Relaxed structures from a DFT study of interstitial Li at the perfect basal screw dislocation in AlN (P63mc)

They can include metastable forms and reference structures, such as a clean host or a free molecule. Learned potentials proposed many of the starting structures, and made any amorphous part.

The defect in the dipole's cell (Al288LiN288, charge +3), relaxed in r2SCAN:
577
Lattice="16.2484 -14.9327 1.5532 16.1962 14.9327 -1.5536 0 0 12.4276" pbc="T T T"
N 22.74 7.168 -0.635
Al 10.146 7.722 -0.593
Al 22.73 5.286 -0.523
Al 20.941 7.769 -0.469
N 20.948 9.662 -0.453
Al 11.949 10.226 -0.46
N 20.946 4.69 -0.356
Al 11.953 5.267 -0.386
N 11.94 7.166 -0.444
N 17.345 7.17 -0.366
Al 15.553 7.754 -0.363
N 15.552 9.653 -0.371
Al 17.348 10.243 -0.359
N 15.553 4.682 -0.281
Al 17.344 5.274 -0.289
N 17.326 12.14 -0.296
Al 15.538 12.725 -0.28
N 11.931 2.199 -0.166
Al 20.879 2.799 -0.195
N 17.329 2.19 -0.119
Al 15.537 2.784 -0.131
N 15.559 -0.298 0.119
Al 17.342 0.291 0.092
N 20.933 -0.321 0.18
Al 11.958 0.293 0.161
N 3.77 2.194 0.179
Al 29.109 2.841 0.242
Al 15.555 -2.195 0.267
Al 22.679 0.29 0.269
N 11.962 -2.793 0.365
Al 20.939 -2.22 0.369
N 10.2 -0.301 0.355
N 25.377 2.222 0.385
Al 10.178 -2.185 0.513
Al 7.441 2.78 0.508
N 10.162 -5.265 0.644
Al 22.719 -4.694 0.609
N 22.743 -2.789 0.56
N 7.437 4.679 0.571
Al 25.442 5.293 0.672
N 26.402 -5.309 0.935
Al 6.541 -4.663 0.944
Al 9.221 5.253 0.95
N 9.209 7.156 0.928
Al 23.647 7.779 0.898
N 6.527 -2.768 0.968
Al 26.396 -2.214 0.984
N 23.659 4.687 1.014
N 26.408 -0.319 1.093
Al 23.63 2.804 1.102
N 20.039 7.178 1.102
Al 12.855 7.745 1.115
N 12.855 9.644 1.088
Al 20.039 10.251 1.118
N 28.179 -2.804 1.152
Al 4.736 -2.199 1.174
N 9.179 2.194 1.232
N 12.859 4.684 1.191
Al 20.029 5.289 1.196
N 14.647 7.168 1.189
Al 18.243 7.762 1.18
N 18.245 9.656 1.185
Al 14.653 10.231 1.182
Al 6.48 0.322 1.305
N 18.244 4.685 1.274
Al 14.653 5.269 1.257
N 14.639 12.128 1.255
Al 18.235 12.73 1.267
N 4.717 -0.304 1.372
N 31.773 -0.311 1.415
Al 28.17 0.29 1.366
N 14.635 2.193 1.439
N 19.995 2.184 1.386
Al 12.847 2.787 1.376
Al 18.212 2.788 1.417
Al 1.123 0.29 1.453
N 14.662 -12.745 1.687
Al 18.241 -12.144 1.699
N 12.873 -0.298 1.73
N 18.243 -0.306 1.673
Al 14.652 0.292 1.655
Al 20.015 0.293 1.684
N 28.129 2.186 1.737
N 18.247 -10.246 1.845
N 14.657 -2.787 1.838
Al 18.242 -2.205 1.83
Al 4.68 2.798 1.773
Al 20.039 -9.654 1.924
Al 14.679 -9.636 1.875
N 14.658 -7.75 1.927
Al 18.242 -7.171 1.932
N 18.243 -5.276 1.919
Al 14.654 -4.679 1.925
N 20.037 -2.8 1.921
Al 12.865 -2.193 1.89
N 23.722 -0.312 1.926
Al 9.221 0.276 1.901
N 6.436 2.176 1.931
N 12.883 -10.22 1.965
N 20.036 -7.76 2.009
Al 12.865 -7.158 2.013
N 12.862 -5.272 2.017
Al 20.032 -4.698 1.985
Al 26.367 2.812 1.969
N 9.239 -2.772 2.113
Al 23.665 -2.222 2.126
Al 6.497 5.255 2.111
N 9.243 -7.756 2.208
Al 23.66 -7.197 2.215
N 23.676 -5.284 2.168
Al 9.25 -4.668 2.214
N 26.372 4.679 2.176
N 7.457 -5.26 2.473
Al 25.466 -4.711 2.451
N 25.459 -2.802 2.493
Al 7.457 -2.183 2.512
N 10.163 4.681 2.547
N 22.737 7.175 2.476
Al 10.137 7.732 2.488
Al 22.724 5.287 2.571
Al 20.941 7.772 2.64
Al 11.953 10.206 2.632
N 3.827 -2.788 2.727
Al 29.103 -2.223 2.742
N 7.5 -0.288 2.717
Al 25.435 0.233 2.69
N 22.659 2.161 2.737
N 20.94 4.693 2.748
Al 11.952 5.268 2.716
N 11.936 7.169 2.657
N 17.346 7.17 2.742
Al 15.553 7.751 2.741
N 15.552 9.647 2.732
N 20.946 9.665 2.656
Al 17.347 10.241 2.746
Al 10.158 2.793 2.774
N 15.553 4.681 2.826
Al 17.343 5.275 2.82
N 17.334 12.137 2.813
Al 15.548 12.719 2.824
N 29.097 -0.323 2.884
N 11.934 2.194 2.944
Al 20.895 2.8 2.892
N 2.024 -0.306 2.98
Al 3.808 0.303 2.973
Al 30.882 0.281 2.988
N 17.324 2.189 2.994
Al 15.535 2.783 2.977
N 17.342 -12.747 3.23
N 15.556 -0.299 3.228
Al 17.336 0.291 3.2
Al 15.567 -12.144 3.256
N 20.944 -0.32 3.277
Al 11.959 0.291 3.268
Al 22.694 0.305 3.33
N 3.773 2.193 3.286
Al 29.059 2.783 3.31
N 15.56 -10.252 3.41
Al 17.354 -9.653 3.409
N 17.346 -2.791 3.392
Al 15.552 -2.196 3.375
N 20.949 -10.236 3.475
Al 11.968 -9.637 3.541
N 17.344 -7.76 3.478
Al 15.553 -7.163 3.484
N 15.551 -5.273 3.481
N 20.953 -5.285 3.549
Al 17.343 -4.686 3.465
N 11.961 -2.793 3.474
Al 20.939 -2.221 3.471
N 10.199 -0.3 3.463
N 25.39 2.144 3.519
N 11.95 -7.754 3.575
Al 20.945 -7.185 3.576
Al 11.958 -4.683 3.578
Al 10.177 -2.185 3.62
Al 7.442 2.782 3.613
N 22.744 -7.773 3.743
Al 10.157 -7.16 3.747
Al 22.74 -4.707 3.697
N 22.737 -2.804 3.66
N 7.437 4.682 3.675
N 10.16 -5.269 3.755
Al 25.44 5.264 3.776
N 26.396 -5.292 4.002
Al 9.222 5.255 4.049
N 9.21 7.161 4.026
Al 23.649 7.772 4.005
Al 6.542 -4.666 4.052
N 6.527 -2.77 4.077
Al 26.414 -2.266 4.069
N 23.658 4.674 4.11
N 26.45 -0.376 4.197
Al 23.636 2.79 4.155
N 20.04 7.176 4.211
Al 12.859 7.738 4.212
N 12.86 9.635 4.192
Al 20.039 10.251 4.226
N 28.196 -2.83 4.269
Al 4.736 -2.2 4.282
N 9.18 2.198 4.343
N 12.86 4.685 4.298
Al 20.032 5.287 4.301
N 14.65 7.164 4.297
Al 18.245 7.761 4.288
N 18.245 9.655 4.292
Al 14.659 10.223 4.283
Al 6.48 0.324 4.413
N 18.247 4.683 4.381
Al 14.656 5.266 4.365
N 14.648 12.121 4.364
Al 18.236 12.73 4.376
N 4.717 -0.304 4.481
N 31.783 -0.314 4.522
Al 28.202 0.249 4.454
N 14.637 2.194 4.55
N 20.01 2.184 4.486
Al 12.848 2.787 4.483
Al 18.222 2.787 4.522
Al 1.127 0.29 4.558
N 14.641 -12.753 4.783
Al 18.245 -12.144 4.805
N 12.873 -0.296 4.84
N 18.246 -0.307 4.776
Al 14.653 0.293 4.764
Al 20.019 0.291 4.78
N 14.656 -2.787 4.947
Al 18.244 -2.205 4.936
N 28.138 2.145 4.858
Al 4.68 2.798 4.881
N 18.25 -10.247 4.952
Al 14.66 -9.655 4.978
Al 20.041 -9.653 5.03
N 14.647 -7.763 5.035
Al 18.244 -7.171 5.037
N 18.246 -5.277 5.025
Al 14.652 -4.681 5.033
N 20.041 -2.801 5.026
Al 12.864 -2.191 4.998
N 23.721 -0.338 5.015
Al 9.222 0.28 5.009
N 6.438 2.181 5.039
N 12.86 -10.265 5.063
N 20.038 -7.759 5.114
Al 12.858 -7.164 5.119
N 12.86 -5.277 5.126
Al 20.037 -4.699 5.085
Al 26.38 2.744 5.059
N 9.239 -2.771 5.221
Al 23.649 -2.245 5.217
Al 6.497 5.255 5.216
N 9.245 -7.777 5.321
Al 23.658 -7.199 5.317
N 23.668 -5.288 5.277
Al 9.25 -4.667 5.321
N 26.354 4.612 5.301
Al 25.458 -4.731 5.512
N 7.459 -5.264 5.582
N 25.45 -2.816 5.581
Al 7.457 -2.182 5.619
N 22.74 7.167 5.584
Al 10.144 7.722 5.577
Al 25.451 0.092 5.698
N 10.159 4.7 5.658
Al 22.73 5.28 5.67
Al 20.943 7.768 5.747
Al 11.96 10.192 5.728
N 3.828 -2.787 5.836
Al 29.115 -2.239 5.845
N 7.5 -0.287 5.824
N 22.69 2.165 5.844
Al 11.954 5.269 5.822
N 11.939 7.172 5.761
Al 15.557 7.746 5.847
N 15.556 9.644 5.838
N 20.947 9.662 5.763
Al 10.155 2.803 5.884
N 15.557 4.681 5.936
N 20.947 4.688 5.855
Al 17.35 5.271 5.929
N 17.349 7.167 5.851
Al 17.351 10.241 5.852
N 17.332 12.138 5.922
Al 15.549 12.719 5.931
N 29.114 -0.339 5.994
Al 20.912 2.797 5.991
N 2.017 -0.305 6.093
Al 3.805 0.303 6.082
Al 30.895 0.278 6.087
N 11.932 2.203 6.053
N 17.338 2.19 6.103
Al 15.543 2.782 6.086
N 17.341 -12.747 6.331
Al 15.564 -12.147 6.347
N 15.562 -0.296 6.336
Al 17.346 0.291 6.308
N 20.94 -0.321 6.371
Al 11.959 0.297 6.377
Al 22.684 0.302 6.408
N 3.77 2.193 6.392
Al 29.098 2.8 6.392
N 15.556 -10.255 6.512
Al 17.352 -9.654 6.512
N 17.35 -2.788 6.5
Al 15.555 -2.194 6.482
N 20.95 -10.236 6.583
Al 11.957 -9.66 6.64
N 17.344 -7.76 6.584
Al 15.552 -7.166 6.585
N 15.554 -5.274 6.585
Al 17.346 -4.685 6.57
N 11.96 -2.792 6.581
Al 20.942 -2.22 6.575
N 10.199 -0.296 6.572
N 11.942 -7.773 6.68
Al 20.943 -7.185 6.681
N 20.948 -5.283 6.656
Al 11.957 -4.679 6.683
Al 10.177 -2.181 6.727
Al 7.444 2.791 6.722
N 22.742 -7.775 6.847
Al 10.156 -7.16 6.85
Al 22.728 -4.706 6.796
N 22.744 -2.804 6.772
N 25.38 2.028 6.839
N 7.443 4.697 6.785
N 10.161 -5.271 6.861
Al 25.441 5.271 6.884
N 26.398 -5.3 7.083
Al 26.409 -2.326 7.134
N 9.218 7.212 7.143
Al 23.649 7.768 7.113
Al 6.542 -4.668 7.159
N 6.527 -2.772 7.184
N 23.665 4.676 7.22
Al 9.225 5.277 7.163
N 26.455 -0.425 7.311
Al 23.62 2.808 7.292
N 20.045 7.171 7.319
Al 12.864 7.729 7.313
N 12.868 9.63 7.293
Al 20.04 10.25 7.333
N 28.197 -2.841 7.377
Al 4.737 -2.2 7.39
N 12.857 4.701 7.41
Al 20.044 5.28 7.411
N 14.652 7.166 7.405
Al 18.248 7.759 7.396
N 18.245 9.655 7.401
Al 14.674 10.22 7.388
Al 6.48 0.328 7.518
Al 28.223 0.293 7.516
N 9.18 2.204 7.45
N 18.258 4.68 7.491
Al 14.659 5.266 7.473
N 14.645 12.123 7.473
Al 18.235 12.73 7.485
N 4.718 -0.303 7.588
N 31.755 -0.315 7.646
N 20.044 2.182 7.6
Al 12.847 2.796 7.592
Al 18.241 2.783 7.632
Al 1.115 0.288 7.673
N 14.635 2.198 7.654
N 14.661 -12.756 7.881
Al 18.241 -12.145 7.91
N 12.874 -0.294 7.946
N 18.261 -0.303 7.886
Al 14.654 0.296 7.87
Al 20.04 0.288 7.892
N 28.214 2.171 7.943
Al 18.249 -2.203 8.043
Al 4.678 2.798 7.987
N 18.249 -10.247 8.057
Al 20.041 -9.653 8.136
Al 14.668 -9.649 8.08
N 14.649 -7.76 8.141
Al 18.244 -7.17 8.143
N 18.25 -5.274 8.132
Al 14.654 -4.678 8.136
N 14.657 -2.786 8.052
N 20.049 -2.794 8.136
Al 12.866 -2.19 8.104
N 23.654 -0.314 8.075
Al 9.222 0.283 8.117
N 6.437 2.186 8.143
N 12.867 -10.254 8.161
N 20.039 -7.757 8.221
Al 12.86 -7.16 8.217
N 12.861 -5.275 8.226
Al 20.04 -4.694 8.195
Al 26.514 2.824 8.174
N 9.238 -2.77 8.326
Al 23.665 -2.217 8.325
Al 6.494 5.253 8.327
N 9.248 -7.778 8.425
Al 23.64 -7.207 8.424
N 23.637 -5.298 8.381
Al 9.249 -4.664 8.426
Al 25.254 0.57 8.364
N 26.373 4.652 8.41
Al 25.406 -4.788 8.547
N 7.46 -5.268 8.689
N 25.466 -2.847 8.675
Al 7.457 -2.179 8.724
N 22.745 7.158 8.697
Al 10.132 7.768 8.708
N 10.16 4.707 8.762
Al 22.745 5.269 8.793
N 3.827 -2.788 8.943
Al 29.127 -2.26 8.948
N 7.5 -0.284 8.929
Al 11.947 5.288 8.933
N 11.925 7.216 8.873
Al 20.947 7.765 8.855
N 20.95 9.66 8.869
Al 12.05 10.153 8.86
N 22.759 2.161 9.012
Al 10.155 2.807 8.989
N 15.558 4.682 9.042
N 20.965 4.678 8.969
Al 17.349 5.272 9.033
N 17.346 7.169 8.956
Al 15.554 7.751 8.959
N 15.547 9.652 8.953
Al 17.348 10.242 8.962
N 17.327 12.139 9.03
Al 15.545 12.726 9.049
N 28.988 -0.341 9.14
Al 20.935 2.784 9.118
Li 26.918 -1.008 9.206
N 2.018 -0.306 9.198
Al 3.805 0.303 9.188
Al 30.85 0.274 9.212
N 11.93 2.202 9.157
N 17.336 2.189 9.203
Al 15.543 2.784 9.19
N 17.339 -12.749 9.44
N 15.563 -0.296 9.44
Al 17.347 0.291 9.413
Al 15.565 -12.151 9.457
N 20.965 -0.314 9.498
Al 11.958 0.296 9.483
N 3.769 2.193 9.499
Al 29.124 2.866 9.513
N 15.558 -10.256 9.617
Al 17.354 -9.653 9.617
N 17.352 -2.786 9.604
Al 15.556 -2.194 9.587
Al 22.729 0.272 9.586
N 20.948 -10.236 9.689
Al 11.981 -9.619 9.74
N 17.345 -7.759 9.689
Al 15.556 -7.157 9.689
N 15.555 -5.268 9.689
Al 17.347 -4.682 9.676
N 11.962 -2.791 9.685
Al 20.95 -2.216 9.688
N 10.199 -0.298 9.677
N 11.947 -7.747 9.782
Al 20.942 -7.18 9.79
N 20.955 -5.276 9.767
Al 11.959 -4.679 9.787
Al 10.178 -2.183 9.833
N 25.66 1.926 9.796
Al 7.444 2.788 9.829
Al 22.736 -4.693 9.923
N 22.766 -2.78 9.882
N 7.441 4.693 9.893
N 22.739 -7.777 9.957
Al 10.158 -7.148 9.954
N 10.161 -5.263 9.965
Al 25.456 5.301 10.002
N 26.375 -5.124 10.239
N 9.214 7.207 10.24
Al 23.649 7.783 10.219
Al 6.543 -4.664 10.264
Al 26.343 -3.1 10.297
N 6.527 -2.769 10.289
N 26.269 0.491 10.323
N 23.696 4.639 10.346
Al 9.223 5.275 10.267
N 20.041 7.172 10.422
Al 12.861 7.737 10.45
N 12.867 9.638 10.433
Al 20.039 10.25 10.438
N 28.16 -2.828 10.46
Al 4.737 -2.198 10.496
Al 23.568 2.775 10.543
N 12.856 4.697 10.507
Al 20.037 5.281 10.515
N 14.648 7.166 10.511
Al 18.245 7.76 10.501
N 18.245 9.655 10.507
Al 14.662 10.241 10.512
Al 6.48 0.326 10.625
N 9.179 2.199 10.553
N 18.251 4.683 10.595
Al 14.656 5.267 10.578
N 14.613 12.143 10.572
Al 18.235 12.732 10.591
N 4.717 -0.303 10.694
N 31.758 -0.309 10.74
Al 28.221 0.502 10.718
N 20.021 2.184 10.701
Al 12.846 2.794 10.694
Al 18.227 2.786 10.733
Al 1.115 0.291 10.773
N 14.634 2.197 10.758
N 14.653 -12.76 10.998
Al 18.241 -12.144 11.018
N 18.255 -0.304 10.991
Al 14.653 0.294 10.975
Al 20.031 0.292 11.002
Al 18.249 -2.203 11.149
N 12.874 -0.296 11.051
N 28.225 2.329 11.084
Al 4.678 2.798 11.094
N 18.248 -10.246 11.163
Al 20.04 -9.652 11.243
Al 14.686 -9.627 11.186
N 14.659 -7.744 11.246
N 18.247 -5.274 11.238
Al 14.656 -4.677 11.243
N 14.658 -2.785 11.157
N 20.047 -2.797 11.239
Al 12.866 -2.191 11.21
Al 9.222 0.279 11.223
N 6.436 2.181 11.249
N 12.888 -10.205 11.253
N 20.039 -7.756 11.328
Al 12.866 -7.153 11.328
Al 18.244 -7.17 11.25
N 12.863 -5.269 11.333
Al 20.037 -4.695 11.303
N 23.723 -0.298 11.28
N 9.239 -2.769 11.433
Al 26.448 2.862 11.362
Al 6.495 5.25 11.439
N 9.246 -7.757 11.527
Al 23.635 -7.21 11.537
N 23.638 -5.304 11.505
Al 9.251 -4.663 11.534
Al 23.677 -2.196 11.454
N 26.392 4.711 11.498
N 7.459 -5.259 11.795
N 25.439 -2.85 11.849
Al 7.457 -2.18 11.831
Al 25.386 -4.804 11.891
N 10.159 4.695 11.864
N 3.827 -2.788 12.048
N 7.5 -0.285 12.036
Al 29.075 -2.187 12.059
Al 25.369 0.376 12.076
N 22.642 2.157 12.115
Al 10.154 2.8 12.093
N 29.056 -0.278 12.195
N 2.019 -0.304 12.3
Al 3.805 0.304 12.293
Al 30.876 0.293 12.317
N 17.338 -12.746 12.548
Al 15.564 -12.142 12.573
N 15.557 -10.248 12.725
Al 17.354 -9.652 12.727
N 17.35 -2.788 12.71
N 20.947 -10.236 12.796
N 17.346 -7.759 12.797
Al 15.558 -7.155 12.801
N 15.554 -5.267 12.798
Al 17.346 -4.683 12.784
Al 11.994 -9.625 12.856
N 11.958 -7.744 12.892
Al 20.942 -7.185 12.9
N 20.944 -5.282 12.876
Al 11.96 -4.68 12.896
N 22.74 -7.78 13.072
Al 10.164 -7.153 13.065
